{"formula": "Ge2NiPt", "sg": "No. 26", "case": "(001)-plane biaxial strain: +3.6%, cell clamped out of plane", "xc": "DFT-PBEsol", "computed band gap [eV]": 0.00}
{"formula": "In9La2Sc", "sg": "No. 164", "xc": "DFT-PBE", "computed band gap [eV]": 0.00}
{"formula": "ScPb2TaO6", "sg": "Pmm2", "xc": "DFT-PBEsol", "computed band gap [eV]": 2.46}
{"formula": "Nb2C", "sg": "P-3m1", "case": "-1% biaxial strain in the (0001) plane", "measured": "unstrained NbC0.5 (alloy, orthorhombic): band gap 0 eV (a metal, no gap)", "xc": "DFT-PBE", "computed band gap [eV]": 0.00}
{"formula": "AuF4In", "sg": "No. 65", "xc": "r2SCAN+D3(BJ)-ATM", "computed band gap [eV]": 0.31}
{"formula": "AlCa4Ga3H4Si4", "sg": "No. 156", "xc": "hybrid DFT (HSE06)", "computed band gap [eV]": 0.57}
{"formula": "Os2B3C", "sg": "Pmn21", "case": "at 12 GPa", "xc": "DFT-PBE", "computed band gap [eV]": 0.00}
{"formula": "Co4HfSi4Zr", "sg": "No. 12", "case": "ε_biax = -0.8% in the (001) plane", "xc": "PBE+rVV10L", "computed band gap [eV]": 0.00}